First-principles data

## Cs2KRbPt2C4 (Cm)
HSE06 results
energy of mixing from CsRbPtC2 and CsKPtC2 in the P3m1 structure: -0.018 meV/atom